Calculated properties

reaction MoH2Cp2* → MoHCp2* + H* on Mo(110) precovered with 1.1 (Cp) per nm², slab cell with a surface area of 1.75 nm²; RPBE//rev-vdW-DF2 (remark: an adsorbate's ring lies on the surface, and has nearly left its metal; it may split as it lands); forward barrier Ea,fwd, referenced to the adsorbed reactant: 0.14 eV
clean In0.5Ga0.5As(110) surface, I atom (bonded to In of the surface) of reacted SiH2I2 (split into H2ISi (on As) and I (on In)), θ = 0.69 nm⁻²; HSE06 ΔSCF on r2SCAN+rVV10 geometries (remark: its lab check passed, but had no case like this; the alloy is an ordered stand-in; other products may be lower); I 3d5/2 core-level binding energy (CLBE, from the surface's pre-adsorption vacuum level, aligned to one measured peak): 623.73 eV
elementary step C2H5* → C2H4* + H* on D0₂₃-type ZrAl3(110) with Al termination; harmonic transition-state theory on optB88-vdW//rev-vdW-DF2 (remark: the same calculation in rev-vdW-DF2 missed its lab check on barriers); log10 of the forward rate coefficient in s⁻¹ at 200 °C: 0.4; log10 of the forward rate coefficient in s⁻¹ at 300 °C: 2.6; log10 of the forward rate coefficient in s⁻¹ at 400 °C: 4.1; log10 of the reverse rate constant in s⁻¹ at 300 °C, per site at unit coverages: 3.2
silicon-I, substitutional As dopant next to a substitutional Sb dopant, total magnetic moment 0 μB for q = +2 and 1 μB for q = +1; DFT (r2SCAN) (remark: the pair isn't bound at some charges; such energies were too low in their lab check); Eem for electron capture at q = +2 (vertical, if radiative): 0.29 eV; vertical absorption energy for exciting an electron from the defect at charge +1 to the conduction band: 0.35 eV; vertical optical emission energy, defect to valence band, charge +1 before capture: 0.42 eV; vertical absorption energy for exciting a valence band electron to the defect at charge +2: 0.49 eV
β-Si3N4(0001) with 6.0 OH and 6.0 NH per nm², etch step (*N)2(*NH)SiF + HF(g) + NH3(g) → (*N)(*NH)SiF2 + *NH + NH3(g) (HF breaking the Si-N back bond (to *N), with NH3 as the proton's relay), 1.50 nm² cell; HSE06-D3(BJ)//r2SCAN+rVV10 with a CCSD(T) cluster correction (remark: r2SCAN+rVV10 missed its lab check on barriers; a proton is already shared or passed in the adsorbed state; the surface is metastable, as it has a lower form); activation barrier relative to the adsorbed reactants: 1.16 eV
bare, unpassivated (-111) surface of the monoclinic polymorph of ZrO2, Ti atom (in Cl3Ti; bonded to 3 Cl, and to 2 O of the surface) of the adsorbed product of the step TiCl3* → TiCl2* + Cl* (earlier: TiCl4 dissociates at its bond to Cl), θ = 0.75 nm⁻²; r2SCAN on r2SCAN+rVV10 geometries (remark: the product may have lower forms); Bader charge on Ti in the ground state: 2.11 e
non-crystalline In-Ga oxide of metal composition In:Ga = 2:1, In atom (neighbours O at 2.10, 2.14, 2.16, 2.16, 2.18 and 2.24 Å; nearest metal Ga at 3.07 Å), defect-free, melt-quenched sample 3; DFT (r2SCAN) (remark: not checked against measurements; a learned potential made the glass); In 1s binding energy shift in the initial-state approximation, relative to the In mean in the pristine film: -0.40 eV
added nitrogen atom in amorphous Ta50Si20N30, averaged over structural models, half occupation of the deepest site at equilibrium with ideal-gas N2; PBEsol on rescaled r2SCAN geometries (remark: not checked against measurements; the glass itself settled at a site, which makes this unsure; a learned potential made the glass); lg(p_gas/bar) at 25 °C: -43.5; lg(p_gas/bar) at 100 °C: -32.9; lg(p_gas/bar) at 400 °C: -14.2
hydroxylated m-HfO2(-111) (2.3 terminal OH nm⁻², 2.3 bridging OH nm⁻²), reaction OH* + H2O2 → OOH* + H2O (surface group's replacement), A_cell = 1.31 nm²; transition-state theory on RPBE//r2SCAN+rVV10 (remark: not checked against measurements; the barrier may be largely the molecule's release from another site; the products lie above the transition state; the reference surface relaxed to a lower form; the surface rearranged as it relaxed); common logarithm of the rate coefficient in s⁻¹ for reaction from the adsorbed state at T = 100 °C: 9.2; common logarithm of the rate coefficient in s⁻¹ for reaction from the adsorbed state at T = 200 °C: 10.0; common logarithm of the rate coefficient in s⁻¹ for reaction from the adsorbed state at T = 300 °C: 10.5; common logarithm of the rate coefficient in s⁻¹ for reaction from the adsorbed state at T = 400 °C: 10.8
the reaction CH4* → CH3* + H* on Al/Co-terminated CoAl(110) precovered with 4.4 AlCl per nm², 0.91 nm² cell; harmonic transition-state theory on r2SCAN+rVV10//rev-vdW-DF2 (remark: the same calculation in rev-vdW-DF2 missed its lab check on clean surfaces' barriers; the slab's lower magnetic state isn't used); log10 of the reverse rate constant in s⁻¹ at 300 °C, per site at unit coverages: 2.9; log₁₀ of the reaction probability per gas-surface collision at 300 °C, without blocking by the layer: -4.6
reaction N2H4* → 2 NH2* on Rh(111) precovered with 1.9 (MeCp) per nm², slab cell with a surface area of 1.57 nm²; optB88-vdW//rev-vdW-DF2 (remark: the same calculation in rev-vdW-DF2 missed its lab check on clean surfaces' barriers; any barrier to entering the layer is left out); ETS relative to the gas-phase reactant: -0.81 eV
4H-silicon carbide, Be substituting for Si next to Be substituting for Si, most favourable atomic arrangement for each defect charge; DD-r2SCAN (remark: not checked against measurements); min eig(Pij), elastic dipole tensor, q = -1, EF − E_VBM = 0 (positive for expansion): -5.2 eV; median eigenvalue of Pij for q = -1 and EF = Ev (positive = lattice expansion): -0.7 eV; largest elastic dipole eigenvalue at charge -1, Fermi energy at the valence-band maximum (positive if the lattice expands): 6.2 eV
amorphous In-Ga oxide (In:Ga = 1:5), O atom (bonded to 3 Ga at 1.86 to 1.96 Å) (the lower in coupling of 2 such), defect-free, quenched sample 7; HSE06 on r2SCAN geometries (remark: such values missed their lab check; a learned potential made the glass); electric quadrupole coupling constant C_Q of the O-17 nucleus: 5.14 MHz
RuCp2 adsorbed on bare anatase TiO2(001), undissociated, 0.78 molecules/nm²; RPBE-D3//r2SCAN+rVV10 (remark: not checked against measurements; the real surface's reconstruction is left out; the surface is metastable, as it has a lower form; a bond of the surface opens); ΔE_ads (negative means binding): -0.77 eV
wurtzite-type Al0.67Sc0.33N(0001) capacitor with Ti-terminated TiN(111) electrodes at zero bias, 8 cation planes thick, ordered alloy with zigzag chains of the rarer cation, rock-salt TiN strained to fit the film, single domain, with Al in place of the metal of the electrode's first plane at its top interface; PBEsol on r2SCAN+rVV10 geometries (remark: not checked against measurements; the electrode is strained by up to 5.6%; an interface reacted; such voltages were far off in lab checks, mostly with the wrong sign); Vbi at D = 0 (top electron barrier minus bottom): -0.12 V
α-tin monoxide, F substituting for O next to the H interstitial, charge +2, C1 symmetry, atom: the defect's F, with 4 Sn, 4 O and 1 H as neighbours; DFT (r2SCAN); highest local vibrational mode (LVM) frequency with only this atom allowed to move: 327 cm-1; ν̃_E (intermediate-stiffness axis, all other atoms fixed): 224 cm-1; Einstein wavenumber along the softest principal axis (all other atoms fixed): 150 cm-1
amorphous form of AlOF, ligand transfer F* + Si(CH3)3(NMe2) → NMe2* + SiF(CH3)3, which hands NMe2 to a top Al atom (originally bonded to 4 F and 2 O), 1.39 nm² slab cell; RPBE//r2SCAN+rVV10 (remark: r2SCAN+rVV10 missed its lab check on barriers; a lower path may exist; one site of one small amorphous model; the starting site has a lower form); activation barrier relative to the adsorbed state: 2.37 eV; energy of the TS referenced to the separated reactants: 2.75 eV; Ea,rev (from the adsorbed products): 2.76 eV; overall barrier height with desorption, max(Ej − Ei) for state j after state i: 2.75 eV
SiO2(101) (α-cristobalite, 4.9 single silanols/nm²), band of the bend of CH bonded to two C and Ir (the 6th highest in wavenumber of 8 such; one mode per cell) at the reacting site after the step O-H* + Ir(EtCp)(cod) → O-Ir(cod)* + EtCpH (cod = 1,5-cyclooctadiene), 1.6 nm² per periodic cell; r2SCAN+rVV10 (remark: such values missed their lab check in r2SCAN+rVV10; the product may have lower forms); harmonic vibrational frequency: 944 cm-1
amorphous In-Ga-Zn oxide (In:Ga:Zn = 1:3:2), O atom (bonded to 1 In and 2 Ga; 3.33 Å from the defect) at an O vacancy with one H 2.6 Å away (charge -1; as H on metal; the missing O was bonded to 1 Ga and 3 Zn; the metals nearest to the vacant site are Ga at 1.5 Å, Zn at 1.7 Å, Zn at 1.8 Å, Zn at 3.0 Å and Ga at 3.3 Å); DFT (r2SCAN) (remark: not checked against measurements; a learned potential made the glass; metals trap two of the electrons, and in HSE06 such forms are almost never as stable as charge +1; without the cell's charged background, about 0.2 eV higher per unit of positive charge; with the core hole its sign may differ); O 1s binding energy shift in the initial-state approximation, relative to the O mean in the pristine film: 0.15 eV; ΔEB(O 1s, initial state) with respect to the same site in the defect-free cell: -0.34 eV
2H-MoS2 (P63/mmc) with As on 1.56% of the S sites (5.8×10²⁰ cm⁻³), bulk layered crystal, periodic array of neutral dopants, at the undoped r2SCAN+rVV10 lattice, no spin-orbit coupling; TASK on r2SCAN+rVV10 geometries (remark: not checked against measurements); energy of the conduction valley at K relative to the valley between Γ and K (undoped host): -0.072 eV; change on doping in the energy of the conduction valley at K relative to the valley between Γ and K: 0.018 eV
diffusion of the interstitial C along the coincidence interface of RuAl(110) with Ti-terminated TiN(111), commensurate 13:21 interface supercell, rotated 11.3°, TiN strained 1.7%/-1.2%; DFT (PBEsol) (remark: the same calculation in r2SCAN missed its lab check; an idealized interface); segregation energy relative to the same defect in bulk RuAl (negative = favourable): -1.73 eV
SiF3-PH2 + H2O, Si-P bond cleavage in aqueous solution (cluster model of phosphorus-doped silicon), extra explicit H2O: 3, medium: pure water, mechanism: associative; ωB97M-V/SMD//B3LYP-D4 (remark: this method missed its lab check); gas-phase electronic contribution to ΔG‡ at 25 °C: 41.6 kJ/mol; contribution of implicit solvation to the free energy of activation at 25 °C: -35.3 kJ/mol; zero-point vibrational energy (ZPVE) contribution to the Gibbs energy of activation at 25 °C: -3.3 kJ/mol; ΔH_therm contribution to ΔG‡(25 °C): -2.3 kJ/mol; entropic contribution (−TΔS‡) to the Gibbs free energy of activation at 25 °C: 47.9 kJ/mol
hafnium silicate (HfSiO4) (I41/amd), N substituting for O, spin magnetic moments of 0 and 1 μB in charge states +5 and +4, respectively, metastable in charge state +4; hybrid DFT (HSE06) (remark: it has rearranged away from the named sites; the same atoms are lower as another defect; a lower electronic state was found; an unsure charge correction; one vibration describes it poorly; such values missed their lab check); Huang–Rhys factor in charge state +5, starting from the geometry of charge state +4: 54; 1D effective phonon energy ħΩ, charge +5, +5/+4 CCD: 64 meV; Huang–Rhys factor in charge state +4, starting from the geometry of charge state +5: 6.8; 1D effective phonon energy ħΩ, charge +4, +5/+4 CCD: 57 meV; 0 K emission peak width (FWHM) for capture of a CBM electron by the +5 charge state: 0.41 eV
polar orthorhombic (Pca21) Hf0.5Zr0.5O2 with Tm on 6.25% of the cation sites and compensating vacancies on 1.56% of the O sites, stress-free, one quasi-random Hf15Zr15Tm2O63 cell, single domain, axis 1 the long one and 3 along the polarization as counted from fluorite; hybrid DFT (HSE06) (remark: not checked against measurements); elastic stiffness constant C11: 352 GPa; elastic stiffness constant C22: 397 GPa; elastic stiffness constant C33: 396 GPa; elastic stiffness constant C23: 130 GPa; elastic stiffness constant C13: 105 GPa; elastic stiffness constant C12: 138 GPa
zinc-blende GaSb (F-43m), Fe on Ga's site, charge -1, 4 unpaired electrons, no free-carrier scattering, 1e20 defects/cm³; r2SCAN + T-matrix and Boltzmann transport (remark: this method missed its lab check on dopants that give free carriers; the defect's scattering is probably a little low; leaves out scattering by the defect's spin or reorientation); phonon thermal conductivity at room temperature with defect-induced force-constant changes but no mass difference: 23.6 W/m-K
(001)-oriented tetragonal P4mm PbTiO3 sandwiched between SrO-terminated SrRuO3(001) (bottom) and Al(001) (top), with the electrodes shorted, 17 cation layers ending in TiO2, cubic perovskite SrRuO3 and fcc Al coherently strained to the film, ideal abrupt interfaces, single-domain, P ↓; TASK on r2SCAN+rVV10 geometries (remark: the same calculation in HSE06 missed its lab check; an electrode reconstructed; carriers spilled into the film in r2SCAN+rVV10, so barriers and fields reflect a pinned band edge, not the interface); n-type SBH (polarization away from the interface): -0.11 eV; electron SBH at the interface on the head side of the polarization vector: -0.13 eV; hole barrier height for polarization directed away from the interface: 2.62 eV; p-type Schottky barrier with polarisation pointing towards the interface: 2.64 eV
(Al, V) co-doped monoclinic HfO2 (P21/c) with 3.12% Al and 3.12% V on the cation sites, fully relaxed Hf30AlVO64 supercell, one special quasi-random structure; HSE06 on r2SCAN+rVV10 geometries (remark: not checked against measurements); calculated electronic band gap (counting any defect levels): 3.02 eV
amorphous multicomponent oxide with In, Ga and Zn cations in a mole ratio of 1:2:1, O atom (bonded to 1 In and 2 Ga; 3.58 Å from the defect) at interstitial H (charge +1; as a hydroxyl; nearest metals Ga at 2.4 Å, Ga at 2.5 Å, In at 2.6 Å, Ga at 2.7 Å and In at 3.0 Å); DFT (r2SCAN) (remark: such values missed their lab check; a learned potential made the glass); electric quadrupole coupling constant C_Q of the O-17 nucleus: 5.63 MHz; asymmetry parameter η of the electric field gradient tensor: 0.32
reaction SiCl* → Cl* + Si* on Ni-terminated δ-Ni2Si(100) (axes b < a < c) precovered with 3.8 SiCl per nm², slab cell with a surface area of 1.05 nm²; harmonic transition-state theory on optB88-vdW//rev-vdW-DF2 (remark: the same calculation in rev-vdW-DF2 missed its lab check on clean surfaces' barriers); log10 of the forward rate coefficient in s⁻¹ at 200 °C: 5.8; log10 of the forward rate coefficient in s⁻¹ at 300 °C: 7.0; log10 of the forward rate coefficient in s⁻¹ at 400 °C: 7.8; log10 of the reverse rate constant in s⁻¹ at 300 °C, per site at unit coverages: 8.6
amorphous multicomponent oxide with In, Ga and Zn cations in a mole ratio of 1:4:1, O atom (bonded to 3 Ga at 1.86 to 2.07 Å), defect-free, melt-quenched sample 5; DFT (r2SCAN) (remark: such values missed their lab check; a learned potential made the glass); electric quadrupole coupling constant C_Q of the O-17 nucleus: 5.15 MHz; asymmetry parameter η of the electric field gradient tensor: 0.44
GaN(0001), with three Cl for every four top Ga atoms, recoil ejection of GaCl from the surface, kick along the outward normal to the group GaCl as a whole with ligands that it shared with its neighbours, which has 3 Ga-N, 1 Ga-Cl and 1 Cl-Ga bonds to the surface and whose Ga lies 2.12 Å below the highest atom, 1.05 nm² cell at 0 K, one trajectory after a recoil of 8.724 eV, the departing fragment being the kicked atoms with any ligands that hung on them, less any that have broken away; r2SCAN molecular dynamics (remark: may be off, as the trajectory didn't conserve energy well); rise of the departing fragment at 14.48 fs: 0.56 Å; rise of the departing fragment at 30.21 fs: 1.07 Å; rise of the departing fragment at 49.86 fs: 1.56 Å; rise of the departing fragment at 75.12 fs: 2.04 Å; rise of the departing fragment at 106 fs: 2.50 Å; rise of the departing fragment at 148.1 fs: 3.02 Å
AlN(10-10), with one NH2 on each top Al and one H on each top N, reaction N-H* + ZrCl4 → N-ZrCl3* + HCl (first ligand exchange), 0.93 nm² cell; r2SCAN+rVV10 (remark: other bonds change too); post-reaction HOMO level of the slab relative to E_vac (any gaseous by-product removed): -6.60 eV; lowest unoccupied energy level of the product slab with respect to vacuum, without any gaseous by-product: -3.01 eV; reaction-induced change in the cell's outward surface dipole, with any gaseous byproduct removed, relative to the surface before the step: -0.88 e Å